* IrSiO₄ (P2₁, no. 4): r²SCAN (remark: the magnetic order is undecided) largest atomic moment 0.08 μB, magnetisation 0.02 T, size of the spin polarisation at Fermi level 3 %
* La₅Th₈PuAm (P3m1, no. 156): r²SCAN+rVV10 (remark: the magnetic order is undecided) largest atomic moment 7.05 μB, magnetisation 0.00 T, size of the spin polarisation at Fermi level 0.00 %, lead of parallel spins over the best other order -48 meV per magnetic atom
* FeReF₇ (P1̄, no. 2): r²SCAN+U+rVV10 largest atomic moment 4.08 μB, magnetisation 0.00 T, lead of parallel spins over the best other order -120 meV per magnetic atom
* Na2NiScO4 (P-1): r²SCAN (remark: the magnetic order is undecided) largest atomic moment 0.87 μB, magnetisation 0.00 T, lead of parallel spins over the best other order -1 meV per magnetic atom
* VCo₃Be₂ (Cmcm, no. 63): r²SCAN largest atomic moment 0.64 μB, magnetisation 0.01 T, size of the spin polarisation at Fermi level 25 %
* ZnFeInO₄ (P4/mmm, no. 123): r²SCAN+U largest atomic moment 3.71 μB, magnetisation 0.00 T, lead of parallel spins over the best other order -115 meV per magnetic atom
* AgCrVO₄ (Pma2, no. 28): r²SCAN+U (remark: the magnetic order is undecided) largest atomic moment 2.36 μB, magnetisation 0.12 T, size of the spin polarisation at Fermi level 6 %, lead of parallel spins over the best other order -3 meV per magnetic atom
* YCrCoSi2 (P4/nmm): r²SCAN largest atomic moment 2.81 μB, magnetisation 0.00 T, size of the spin polarisation at Fermi level 0.00 %, lead of parallel spins over the best other order -308 meV per magnetic atom
* Sr₂CoSe₄ (P4/nmm, no. 129): r²SCAN largest atomic moment 2.22 μB, magnetisation 0.00 T, size of the spin polarisation at Fermi level 0.00 %, lead of parallel spins over the best other order -237 meV per magnetic atom
* MnGeTeO₆ (P312, no. 149): r²SCAN+U+rVV10 largest atomic moment 4.34 μB, magnetisation 0.00 T, lead of parallel spins over the best other order -7 meV per magnetic atom
* FeGa6CrO12 (C2/c): r²SCAN+U largest atomic moment 3.77 μB, magnetisation 0.00 T, lead of parallel spins over the best other order -37 meV per magnetic atom
* SrV₃NSe₄ (C2/m, no. 12): r²SCAN+rVV10 (remark: the magnetic order is undecided) largest atomic moment 1.41 μB, magnetisation 0.26 T, lead of parallel spins over the best other order -22 meV per magnetic atom
* RuV₂O₅ (Pmn2₁, no. 31): r²SCAN+U (remark: the magnetic order is undecided) largest atomic moment 1.23 μB, magnetisation 0.18 T, size of the spin polarisation at Fermi level 68 %, lead of parallel spins over the best other order -1 meV per magnetic atom
* Ni3In (P63/mmc): PBEsol (remark: the magnetic order is undecided) largest atomic moment 0.19 μB, magnetisation 0.12 T, size of the spin polarisation at Fermi level 64 %, lead of parallel spins over the best other order 1 meV per magnetic atom
* Cu₂FeF₆ (P2₁2₁2, no. 18): r²SCAN+U largest atomic moment 3.42 μB, magnetisation 0.00 T, lead of parallel spins over the best other order -12 meV per magnetic atom
* KBa₃La₄V₈O₂₄ (P4/mmm, no. 123): r²SCAN largest atomic moment 1.02 μB, magnetisation 0.00 T, size of the spin polarisation at Fermi level 0.00 %, lead of parallel spins over the best other order -44 meV per magnetic atom
* NbWCo2 (Cmmm): r²SCAN largest atomic moment 1.53 μB, magnetisation 0.00 T, size of the spin polarisation at Fermi level 0.00 %, lead of parallel spins over the best other order -31 meV per magnetic atom
* EuTiCr3As5 (P-6m2): r²SCAN (remark: the magnetic order is undecided) largest atomic moment 6.68 μB, magnetisation 0.00 T, size of the spin polarisation at Fermi level 0.00 %, lead of parallel spins over the best other order -71 meV per magnetic atom
* YVNi (P4/nmm, no. 129): r²SCAN largest atomic moment 1.27 μB, magnetisation 0.00 T, size of the spin polarisation at Fermi level 0.00 %, lead of parallel spins over the best other order -31 meV per magnetic atom
* ZnMn₂SiS₅ (Pmn2₁, no. 31): r²SCAN+rVV10 largest atomic moment 4.34 μB, magnetisation 0.00 T, lead of parallel spins over the best other order -67 meV per magnetic atom
* Bi2Mn2O3Se2 (I4/mmm): HSE06 largest atomic moment 3.93 μB, magnetisation 0.00 T, lead of parallel spins over the best other order -188 meV per magnetic atom
* BaFe₄O₇ (P6₃/m, no. 176): r²SCAN+U largest atomic moment 3.95 μB, magnetisation 0.00 T, lead of parallel spins over the best other order -280.7 meV per magnetic atom
* Y6B (Cmcm): r²SCAN largest atomic moment 0.29 μB, magnetisation 0.00 T, size of the spin polarisation at Fermi level 0.00 %, lead of parallel spins over the best other order -177 meV per magnetic atom
* V3In (Pm-3n): PBEsol (remark: the magnetic order is undecided) largest atomic moment 0.10 μB, magnetisation 0.08 T, size of the spin polarisation at Fermi level 3 %, lead of parallel spins over the best other order 0.0 meV per magnetic atom
* Sn₂VO₄F (Pbca, no. 61): r²SCAN+rVV10 (remark: the magnetic order is undecided) largest atomic moment 1.46 μB, magnetisation 0.00 T, lead of parallel spins over the best other order -2 meV per magnetic atom
* Cr₂MnAs₂ (Imm2, no. 44): r²SCAN+rVV10 largest atomic moment 3.83 μB, magnetisation 0.00 T, size of the spin polarisation at Fermi level 0.00 %, lead of parallel spins over the best other order -244 meV per magnetic atom
* Na₂AgSiO₄ (P4/nmm, no. 129): HSE06 largest atomic moment 0.45 μB, magnetisation 0.00 T, lead of parallel spins over the best other order -42 meV per magnetic atom
* Co₂Mn₃O₈ (Pmn2₁, no. 31): r²SCAN+U largest atomic moment 2.58 μB, magnetisation 0.27 T, lead of parallel spins over the best other order -43 meV per magnetic atom
* GaRuO₄ (P2/c, no. 13): r²SCAN largest atomic moment 1.41 μB, magnetisation 0.00 T, lead of parallel spins over the best other order -58 meV per magnetic atom
* CrSi2O2N3 (Imm2): r²SCAN+rVV10 largest atomic moment 0.92 μB, magnetisation 0.00 T, lead of parallel spins over the best other order -42.8 meV per magnetic atom
* Sc2SiTe5 (P2/m): r²SCAN+rVV10 largest atomic moment 0.35 μB, magnetisation 0.00 T, lead of parallel spins over the best other order -2 meV per magnetic atom
* NiPd2O3 (Ama2): r²SCAN+U largest atomic moment 1.60 μB, magnetisation 0.00 T, lead of parallel spins over the best other order -11 meV per magnetic atom